Computed values

[DFT-r2SCAN] Bi₄O₇ (P1̄), +3% biaxial strain in the (100) plane: longest Bi bond length in the first coordination shell = 2.888 Å, perpendicular strain ε⊥ along the (100) normal = -1.709 %
[DFT-HSE06] Hf₂BiNaO₆ (Imm2), -2% uniaxial strain along [001]: longest Bi bond length in the first coordination shell = 2.517 Å, average strain perpendicular to the loading direction = 0.579 %
[DFT-HSE06] Al₂BiLaO₆ (Imm2), +3% uniaxial strain along [100]: longest Bi bond length in the first coordination shell = 3.069 Å, average strain perpendicular to the loading direction = -0.500 %